{"compound": "a-GeSiS (atomic ratio Ge:Si:S = 39:11:50)", "method": "DFT-r2SCAN", "remark": "a learned potential made the glass", "static dielectric constant": 12.9}
{"compound": "a-B–Si–O–N (18.8 at.% B, 18.8 at.% Si, 56.2 at.% O and 6.2 at.% N)", "method": "DFT-r2SCAN", "remark": "a learned potential made the glass", "static dielectric constant": 3.88}
{"compound": "a-Hf21.3Si10Ti2O66.7", "method": "DFT-r2SCAN", "remark": "a learned potential made the glass", "static dielectric constant": 12.0}
{"compound": "a-SiC3OH5 (1.968 g/cc)", "method": "DFT-r2SCAN", "remark": "a learned potential made the glass", "static dielectric constant": 4.26}
{"compound": "a-Ga17.3Ge9.8W6.8O66", "method": "DFT-r2SCAN", "remark": "a learned potential made the glass", "static dielectric constant": 9.06}
{"compound": "a-Ga27.3Si10.6O62.1", "method": "DFT-r2SCAN", "remark": "a learned potential made the glass", "static dielectric constant": 8.21}
{"compound": "amorphous Si94Al6 oxynitride with 28% N", "method": "DFT-r2SCAN", "remark": "a learned potential made the glass", "static dielectric constant": 5.08}
{"compound": "a-Ti27.6W2.6Zr2.3O67.5", "method": "DFT-r2SCAN", "remark": "a learned potential made the glass", "static dielectric constant": 29.4}
{"compound": "a-Ta16.9La9.4Nb5O68.8", "method": "DFT-r2SCAN", "remark": "a learned potential made the glass", "static dielectric constant": 21.5}
{"compound": "SiO2–Al2O3–CaO glass (59 mol% SiO2, 20.5 mol% Al2O3, 20.5 mol% CaO)", "method": "DFT-r2SCAN", "remark": "a learned potential made the glass", "static dielectric constant": 6.13}
{"compound": "a-Si19.9La12.8Ti2.8O64.5", "method": "DFT-r2SCAN", "remark": "a learned potential made the glass", "static dielectric constant": 12.2}
{"compound": "amorphous Ge21Te50Se29", "method": "DFT-r2SCAN", "remark": "a learned potential made the glass", "static dielectric constant": 21.5}
{"compound": "amorphous Zn28Ga26In26Ge20 oxide", "method": "DFT-r2SCAN", "remark": "a learned potential made the glass", "static dielectric constant": 12.7}
{"compound": "a-Hf–Lu–Si–O–N (22.5 at.% Hf, 16.4 at.% Lu, 2 at.% Si, 29.5 at.% O and 29.5 at.% N)", "method": "DFT-r2SCAN", "remark": "a learned potential made the glass", "static dielectric constant": 20.3}
{"compound": "a-Si26.3Ge7O66.7", "method": "DFT-r2SCAN", "remark": "a learned potential made the glass", "static dielectric constant": 4.20}
{"compound": "amorphous Si51Ca22B14Al13 oxide", "method": "DFT-r2SCAN", "remark": "a learned potential made the glass", "static dielectric constant": 6.48}
{"compound": "a-Hf25.6Si5.7Al2.4O66.3", "method": "DFT-r2SCAN", "remark": "a learned potential made the glass", "static dielectric constant": 14.8}
{"compound": "a-SiC0.213N0.12 (2.227 g/cc)", "method": "DFT-r2SCAN", "remark": "a learned potential made the glass", "static dielectric constant": 15.4}
{"compound": "a-GeSiTeSe (atomic ratio Ge:Si:Te:Se = 20:5:30:45)", "method": "DFT-r2SCAN", "remark": "a learned potential made the glass", "static dielectric constant": 12.7}
{"compound": "amorphous Zr50Hf40La10 oxynitride with 44% N", "method": "DFT-r2SCAN", "remark": "a learned potential made the glass", "static dielectric constant": 27.4}
{"compound": "a-Ga13.1Ta11.1Hf9.4O66.3", "method": "DFT-r2SCAN", "remark": "a learned potential made the glass", "static dielectric constant": 14.8}
{"compound": "a-GeTeS (atomic ratio Ge:Te:S = 48:14:38)", "method": "DFT-r2SCAN", "remark": "a learned potential made the glass", "static dielectric constant": 21.3}
{"compound": "amorphous Si90Mg10 oxynitride with 15% N", "method": "DFT-r2SCAN", "remark": "a learned potential made the glass", "static dielectric constant": 4.85}
{"compound": "a-GeTeS (atomic ratio Ge:Te:S = 28:32:40)", "method": "DFT-r2SCAN", "remark": "a learned potential made the glass", "static dielectric constant": 12.3}
{"compound": "a-Si23.8Ge6.1B4.1O66", "method": "DFT-r2SCAN", "remark": "a learned potential made the glass", "static dielectric constant": 4.14}
{"compound": "amorphous Si65Ca35 oxynitride with 50% N", "method": "DFT-r2SCAN", "remark": "a learned potential made the glass", "static dielectric constant": 9.67}
{"compound": "a-Si22.4Al7.8B3.6Y1.8O64.5", "method": "DFT-r2SCAN", "remark": "a learned potential made the glass", "static dielectric constant": 4.61}
{"compound": "a-Si3N2OH4 (2.362 g/cc)", "method": "DFT-r2SCAN", "remark": "a learned potential made the glass", "static dielectric constant": 6.28}
{"compound": "a-GeSeS (atomic ratio Ge:Se:S = 13:37:50)", "method": "DFT-r2SCAN", "remark": "a learned potential made the glass", "static dielectric constant": 6.22}
{"compound": "a-Sn26.3Hf7O66.7", "method": "DFT-r2SCAN", "remark": "a learned potential made the glass", "static dielectric constant": 15.6}
{"compound": "a-Si23.6B6.7Al4.9O64.7", "method": "DFT-r2SCAN", "remark": "a learned potential made the glass", "static dielectric constant": 3.91}
{"compound": "amorphous B42Zn40Si18 oxide", "method": "DFT-r2SCAN", "remark": "a learned potential made the glass", "static dielectric constant": 7.17}